Calculated properties

A Si atom (bonded to 4 O at 1.61 to 1.64 Å; 2.0 Å into the amorphous SiO2 from the interface) in a stack of SiO2 on Si(001) was studied in HSE06 ΔSCF (remark: atoms' shifts narrowly missed their lab check; one small model of the interface; the frozen core made Si's shifts 12% too large in test molecules; includes this model's interface dipole), where its core-level Si 2p binding-energy shift (relative to the mean line inside the Si) equals 4.25 eV.